Calculated properties

PBE0-D3(BJ) on r2SCAN+rVV10 geometries gives the reaction Si-CH3 + H2O → Si-OH + CH4 of one molecule with one Si-CH3 bond in hydrogenated amorphous SiC with 42 atomic percent hydrogen (simulated as Si40C44H60) (for cleavage of one typical 1.88 Å bond between the attacked Si center with 1 H and 3 C ligands and a leaving C connected to 3 H and 1 Si at 109, 111 and 115 degrees to that bond) (remark: the same calculation in r2SCAN+rVV10 missed its lab check on reaction energies; the glass is a bond-switching model) a ΔE_rxn (vs. free molecule + empty glass, by-product removed to the gas phase, negative = favourable) of -1.14 eV.
r2SCAN+rVV10 predicts that the reaction CH3* + H* → CH4(g) (recombinative desorption) at the two atoms of one dimer (Ga-CH3 and P-H) on mixed-dimer (2×4) reconstruction of otherwise bare GaP(001) (surface supercell of 2.36 nm²) (remark: not checked against measurements; the surface rearranged as it relaxed) has an energy change of reaction, final state = separated products of 0.18 eV, an energy of reaction to the adsorbed products (desorption not included) of 0.05 eV and an energy needed to release the adsorbed product into the gas phase of 0.13 eV.
rev-vdW-DF2 gives the reaction Ru(Me-amd)2(CO)2* → Ru(CH3NC(CH3)NCH2)(Me-amd)(CO)2* + H* on Ru(10-11) (Me-amd: N,N'-dimethylacetamidinate) (remark: this method puts whole depositions too far uphill) a reaction energy with each species adsorbed separately of -0.61 eV.
r2SCAN+rVV10//rev-vdW-DF2 predicts that loss of one H atom from adsorbed HN(CH3)2 to the surface, forming N(CH3)2* and H*, on Si-terminated CoSi2(111) (remark: not checked against measurements) has a reaction energy with each species adsorbed separately of -0.17 eV.
PBE0-D3(BJ) on r2SCAN+rVV10 geometries gives the reaction Si-H + H2S → Si-SH + H2 of one molecule with one Si-H bond in hydrogenated amorphous silicon nitride (SiN:H) with 20% H (modelled as Si44N62H26) (at one 1.47 Å bond picked as typical, with the attacked Si bonded to 1 H and 3 N, and the leaving H to 1 Si) (remark: the same calculation in r2SCAN+rVV10 missed its lab check on reaction energies; the glass is a bond-switching model) a ΔE_rxn (vs. free molecule + empty glass, by-product removed to the gas phase, negative = favourable) of -0.28 eV.
ωB97M-V//r2SCAN+rVV10 predicts that the reaction MoOCl4 → MoOCl3* + Cl* on a-Al2O3 (F coverage: 7.2 nm⁻²) (supercell area of 1.11 nm²) (remark: not checked against measurements; one patch of a glass that a learned potential made; the slab has a lower form) has a reaction energy from the separated reactants to the adsorbed products of -1.21 eV.
optB88-vdW//rev-vdW-DF2 gives cleavage of nitrogen from surface-bound CH3C(CH2)(CH3)N, with CH3C(CH2)CH3 and N both staying adsorbed, on tetragonal MoSi2(112) terminated by silicon (remark: not checked against measurements; the surface itself rearranges) a reaction energy with each species adsorbed separately of 0.14 eV.
rev-vdW-DF2 gives Me-amd ligand loss from AlH2(Me-amd)* to give AlH2* and Me-amd* on the (111) surface of rhodium (Me-amd: N,N'-dimethylacetamidinate) (remark: this method puts whole depositions too far uphill; a bond is so stretched that an adsorbate may be little more than its pieces) a reaction energy with each species adsorbed separately of 0.61 eV.
optB88-vdW//rev-vdW-DF2 predicts that the reaction MoCp(CO)3* → MoCp(CO)2* + CO* on Mo(110) (remark: this method puts whole depositions too far uphill) has a reaction energy with each species adsorbed separately of 0.10 eV.
r2SCAN on r2SCAN+rVV10 geometries predicts that the reaction Si-H + H2S → Si-SH + H2 of one molecule with one Si-H bond in a-SiCN:H with 39 at.% H (modeled as Si36N22C28H54) (for a single site chosen for its low-energy transition state, bond length 1.5 Å, the Si under attack bound to 2 H, 1 N and 1 C and the departing H to 1 Si) (remark: the same calculation in r2SCAN+rVV10 missed its lab check on reaction energies; the glass is a bond-switching model) has a ΔE_rxn (vs. free molecule + empty glass, by-product removed to the gas phase, negative = favourable) of -0.37 eV.
r2SCAN+rVV10 gives the reaction P=O + HF → P(F)-OH of one molecule with one P=O bond in BPSG with an atomic ratio B:P:Si = 3:2:14 (modeled as Si28B6P4O75) (at one 1.45 Å bond picked as typical, with the attacked P bonded to O at 1.45, O at 1.57, O at 1.57 and O at 1.58 Å, and the double bond's O to P at 1.45 Å, the 1st of 2 such) (remark: this method missed its lab check on reaction energies; the glass is a bond-switching model) a reaction energy ΔE referenced to the isolated molecule and the bare glass, negative if favorable of -0.23 eV.
optB88-vdW//rev-vdW-DF2 predicts that the reaction Pt(CH3)2(cod)* + H* → Pt(CH3)(cod)* + CH4* on Si-terminated PtSi(011) (axes b < a < c) (cod: 1,5-cyclooctadiene) (remark: this method puts whole depositions too far uphill) has a reaction energy with each species adsorbed separately of -0.34 eV.
r2SCAN+rVV10//rev-vdW-DF2 predicts that SiClF3_ad → SiF3_ad + Cl_ad on TiSi2(021) (C49 phase, Si termination, axes b > c > a) (remark: not checked against measurements) has a reaction energy with each species adsorbed separately of -1.17 eV.
rev-vdW-DF2//r2SCAN+rVV10 gives the reaction N-H* + MoCl5 → N-MoCl4* + HCl at a full inhibitor layer of 2,2,6,6-tetramethyl-3,5-heptanedione (enol) (bound by Hthd + NH2* → C11H19O2* + NH3; 1.7 per nm²) on amorphous Si3N4, surface groups: 4.3 NH2/nm² + 4.3 NH/nm² (supercell area of 1.16 nm²) (remark: not checked against measurements; its edge-sharing tetrahedra may be unusually reactive; one patch of a glass that a learned potential made; the slab has a lower form) a ΔE_r for non-interacting reactants going to non-interacting products of 1.10 eV.
rev-vdW-DF2 gives SiH2I* → SiHI* + H* on the Ni/Si-terminated NiSi(010) surface (lattice parameters b < a < c) (remark: not checked against measurements) a reaction energy with each species adsorbed separately of -0.69 eV.
r2SCAN+rVV10 predicts that the reaction B-N + H2 → B-H + H-N of one molecule with one B-N bond in amorphous SiBCN with 8% H (modelled as Si28B24N54C8H10) (lowest found in a search over such bonds) (remark: this method missed its lab check on reaction energies; the glass is a bond-switching model; this glass's gap and easiest reactions may be those of defects) has a reaction energy ΔE referenced to the isolated molecule and the bare glass, negative if favorable of -1.55 eV.